hydroxylated bixbyite Y2O3(111), with 3.1 bridging OH per nm², O atom (in C5H7O2; bonded to C, and to 2 Y of the surface) of reacted acetylacetone (enol) (split into C5H7O2 (on Y) and H (on O)), coverage 0.52 per nm² by HSE06 ΔSCF on r2SCAN+rVV10 geometries (remark: not checked against measurements; other products may be lower) -> ΔBE(O 1s) relative to gas-phase acacH (O bonded to C) -1.51 eV